r2SCAN gives La5MgZn6 (Immm) a net magnetic moment of 0.05 μB per atom.
r2SCAN+U gives Mg6MnFeO8 (P4/mmm) a net magnetic moment of 0.00 μB per atom.
r2SCAN predicts that Fe2NiRuP2 (Pmc2_1) has a net magnetic moment of 0.57 μB per atom.
r2SCAN gives Nb2NiPt9 (P4/mmm) a net magnetic moment of 0.00 μB per atom.
r2SCAN predicts that Ti3Ni12Zn (P4/mmm) has a net magnetic moment of 0.07 μB per atom.
r2SCAN predicts that YCoSi (P4/nmm) has a net magnetic moment of 0.00 μB per atom.
r2SCAN+rVV10 gives KTlTcCl6 (P-31c) a net magnetic moment of 0.00 μB per atom.
r2SCAN gives TaNbCrMn (F-43m) a net magnetic moment of 0.17 μB per atom.
r2SCAN gives lithium ytterbium tetrafluoride (I4_1/a) a net magnetic moment of 0.17 μB per atom.
r2SCAN gives Gd2Co2Al (Immm) a net magnetic moment of 2.60 μB per atom.
r2SCAN predicts that Y3Pt (Cmcm) has a net magnetic moment of 0.34 μB per atom.
r2SCAN gives Sc2NbGa3 (Cmmm) a net magnetic moment of 0.00 μB per atom.
r2SCAN gives VFeCoZn (F-43m) a net magnetic moment of 0.00 μB per atom.
r2SCAN+U predicts that Ba2SrCr2O6 (I4/mmm) has a net magnetic moment of 0.00 μB per atom.
r2SCAN+rVV10 gives CsGdZnSe3 (Cmcm) a net magnetic moment of 0.00 μB per atom.
r2SCAN+U+rVV10 gives TlMgTiCl6 (Cc) a net magnetic moment of 0.11 μB per atom.